r²SCAN run on HfIrSn, (110)-oriented slab, about 9 Å thick finished: DOS within ~0.2 eV of EF = 0.874 states/eV per atom
HSE06 run on Ti2VSi3 (010) surface in Amm2, #38, 5.6 Å film finished: DOS within ~0.2 eV of EF = 0.393 states/eV per atom
GGA-PBEsol run on IrCuZnGa, (100)-oriented slab, about 10 Å thick finished: DOS within ~0.2 eV of EF = 0.358 states/eV per atom
vdW-DF-C09 run on Pt2ZnGa2 (100) surface in P4/mbm, #127, 6.9 Å film finished: DOS within ~0.2 eV of EF = 0.308 states/eV per atom
r²SCAN run on MgTi2C (11-20) surface in R3m, #160, 4.6 Å film finished: DOS within ~0.2 eV of EF = 0.924 states/eV per atom
r2SCAN+SOC run on Hf3Si2 in P4/mbm, #127 finished: DOS within ~0.2 eV of EF = 0.631 states/eV per atom
r2SCAN+SOC run on RuRh2 (001) surface in I4/mmm, #139, 11.3 Å film finished: DOS within ~0.2 eV of EF = 1.104 states/eV per atom
GGA-PBEsol run on HfRhPtIn, (100)-oriented slab, about 8 Å thick finished: DOS within ~0.2 eV of EF = 0.617 states/eV per atom
LDA run on half-Heusler HfRuSb finished: DOS within ~0.2 eV of EF = 1.251 states/eV per atom, average band velocity magnitude at EF = 2.935 10⁵ m/s
BLYP run on MgPd2Ga (110) surface in Fm-3m, #225, 4.4 Å film finished: DOS within ~0.2 eV of EF = 0.443 states/eV per atom
r²SCAN run on Mg3AgCu2 (110) surface in P4/mmm, #123, 6.6 Å film (remark: doubtful) finished: DOS within ~0.2 eV of EF = 0.463 states/eV per atom
HSE06 run on UCoP2 in P4/nmm, #129 finished: DOS within ~0.2 eV of EF = 0.451 states/eV per atom, spin polarization near the Fermi level = 18.35 %, maximum atom-resolved spin moment = 1.599 μ_B
r²SCAN run on Ti5Te4 in I4/m, (101) surface, 6.9 Å film finished: DOS within ~0.2 eV of EF = 0.919 states/eV per atom
r²SCAN run on AgCu7 in I4/mmm, (100) surface, 9.1 Å film finished: DOS within ~0.2 eV of EF = 0.276 states/eV per atom
BEEF-vdW run on LaRuCoB2 (100) surface in I-4m2, #119, 9.4 Å film finished: DOS within ~0.2 eV of EF = 0.518 states/eV per atom
r2SCAN+SOC run on WTiC2 in P31m, (10-10) surface, 14.8 Å film finished: DOS within ~0.2 eV of EF = 0.388 states/eV per atom
r²SCAN run on Hf2NbVN4 in Cm, (010) surface, 4.7 Å film finished: DOS within ~0.2 eV of EF = 0.489 states/eV per atom
HSE03 run on Ba2Sr6Au in Fm-3m, #225 (remark: doubtful) finished: DOS within ~0.2 eV of EF = 1.132 states/eV per atom
HSE03+SOC run on Nb2W2Mo3 in C2/m finished: DOS within ~0.2 eV of EF = 0.416 states/eV per atom
HSE12s run on Ti3WRu4 in R-3m, #166 finished: DOS within ~0.2 eV of EF = 0.507 states/eV per atom
TASK run on LaScRhSi2 in I-4m2, (100) surface, 8.3 Å film finished: DOS within ~0.2 eV of EF = 0.593 states/eV per atom
r2SCAN-L run on ordered Hf0.5Zr0.5N in P6_3/mmc, #194 finished: DOS within ~0.2 eV of EF = 0.071 states/eV per atom
MS-PBEl run on MgWRh2 (110) surface in P4/mmm, #123, 10.1 Å film finished: DOS within ~0.2 eV of EF = 0.610 states/eV per atom
GGA-PBEsol run on Pd2ZnIn (110) surface in Fm-3m, #225, 6.7 Å film finished: DOS within ~0.2 eV of EF = 0.400 states/eV per atom